Simulation summary

compound & functional & remark & thermochemical threshold Eth(0 K) [eV] \\
\hline
gas-phase dissociative attachment (e + GeF(NH2)2 → NH2 + GeF(NH2)⁻) & PBE0-D3(BJ)//ωB97X-D3(BJ) & not checked against measurements & 1.22 \\